DFT results

gaseous Mo(PF3)5⁻, doublet, anion of: pentakis(trifluorophosphine)molybdenum by ωB97X-D3(BJ) -> shortest Mo-P distance (center to ligand) 2.202 Å, longest Mo-P distance (center to ligand) 2.293 Å, smallest P-Mo-P angle 88 degrees, largest P-Mo-P angle 173 degrees